At the r2SCAN+rVV10 level, a surface O atom (bonded to Hf, and to Zr of the adsorbate; accepting an H bond from O; level with the adsorbate-free surface's top heavy atom) beside the adsorbed product of the step O-H* + Zr(NMe2)4 → O-Zr(NMe2)3* + HNMe2 on OH-terminated m-HfO2(-111) (terminal OH: 2.3 nm⁻², bridging OH: 2.3 nm⁻²) (areal coverage of 0.76 per square nanometer) (remark: the product may have lower forms) shows an O–Hf bond length of 2.06 Å, an O–Zr bond length to the adsorbate of 1.93 Å and a H···A hydrogen-bond length (accepted from O) of 1.89 Å.